Computed values

Compound & Space group & System & Functional & Static dielectric constant \\
\hline
AgAlO2 & P63/mmc & +1.5% biaxial strain in the (11-20) plane & DFT-PBEsol & 10.9 \\